| formula | symmetry | system | theory | result |
|---|---|---|---|---|
| Ag2BeSnSe4 | I-4 | - | DD-r2SCANH with spin-orbit coupling | calculated band gap 1.48 eV |
| HgPd₁₂Ti₃ | #123 | - | r²SCAN | net magnetic moment 0.00 μB/atom |
| K₃MnO₃ | #14 | - | r2SCAN+U | largest atomic moment 3.11 μB; magnetisation 0.00 T; lead of parallel spins over the best other order -28 meV per magnetic atom |
| Ga₂Hf₃Ta(100) | #42 | - | r²SCAN | work function 4.60 eV |
| K3As2Te4 | C2/c | (021) surface | r²SCAN | work function 4.53 eV |
| ordered In₀.₂₅Ga₀.₇₅Se | #156 | - | DD-r2SCANH with spin-orbit coupling | calculated band gap 1.88 eV |
| As₈Pr₃Th₅ | #166 | - | r²SCAN | formation energy -1.69 eV/atom |
| Sc₂Se₃ | #70 | Sb_Se center | the study of a defect (r2SCAN, against HSE06's band edges) | defect's formation energy in mid-gap, under the growth that favours it 1.39 eV; defect's formation energy in mid-gap on its cheapest site, under the growth that favours it 1.39 eV |
| perovskite CaS₃Zr | - | - | r2SCAN+rVV10 | calculated band gap 1.53 eV |
| NPd₂Zr₄ | #227 | - | r²SCAN | elongation of the equilibrium shape 1; flatness of the equilibrium shape 1; mean surface energy of the equilibrium shape 2.04 J/m²; formation energy of a 5 nm particle -0.744 eV per atom; sphericity of the equilibrium shape 0.99 |
| ReSiZr | #189 | - | r²SCAN | shear modulus 139 GPa; Young's modulus 345 GPa |
| Hf₂IrN₂(001) | #139 | - | PBEsol | work function 2.35 eV |
| BiS₆Sc₃ | #62 | - | r²SCAN | calculated band gap 1.71 eV |
| fcc Pr(311) | #225 | - | r²SCAN | surface energy 0.92 J/m2 |
| Mg₁₆O₃₂SiTi₇(001) | #5 | - | r²SCAN | surface energy 1.22 J/m2 |
| AsCl₂Er₂ | #164 | - | r2SCAN+rVV10 | density 6.48 g/cm³; energy above competing phases -17 meV/atom; states at Fermi level 0.23 per eV per atom |